Simulation summary

We ran r²SCAN+D3(BJ) on a sheet of SnGeBi4Se8 (space group Cm) (2 layers) (remark: doubtful) and found that its workfunction is 5.8 eV. We ran r2SCAN on the (001) surface of B20 nickel monosilicide (space group No. 198) (4.5 Å film) and found that its workfunction is 4.8 eV. When NiSi (Pnma) is measured, the work function is 4.82 eV. We ran PBEsol on the (001) surface of pyrite-type nickel disulfide (space group No. 205) (11.0 Å film) and found that its workfunction is 5.0 eV. When the (010) surface of MnP-type nickel germanide (5.2 Å film) is calculated with r2SCAN, the workfunction is 4.5 eV. We ran PBE on the (110) surface of MoC (space group F-43m) (6.6 Å film) and found that its workfunction is 5.1 eV. As measured, MoC (phase not stated) has a work function of 3.8 eV. We ran PBE on the (110) surface of AuPt (space group No. 123) (10.1 Å film) and found that its workfunction is 5.6 eV. We ran PBE on the (001) surface of HfZr2N3 (space group I4/mmm) (20.6 Å film) and found that its workfunction is 2.1 eV. When the (001) surface of Sn₄Pd (space group No. 68) (9.6 Å film) is calculated with r2SCAN (remark: doubtful: the cells may differ in a second way, such as a distortion that only some of them made, so their differences needn't come from the stated change), the workfunction is 4.5 eV. When the (112̄0) surface of MoTiC (space group No. 156) (4.5 Å film) is calculated with PBE, the workfunction is 3.5 eV. We ran PBEsol on a substitutional Fe impurity at the Mo site (next to 3 S, 2 Se and 1 Te) in a sheet of Mo₂S₂SeTe (25% Fe) (remark: doubtful) and found that its workfunction is 4.3 eV. We ran PW91 on the (010) surface of CuAg₂Co (space group No. 12) (5.4 Å film) and found that its workfunction is 4.1 eV. We ran PBEsol on the (101̄0) surface of titanium monoselenide (space group No. 194) (5.8 Å film) and found that its workfunction is 3.9 eV.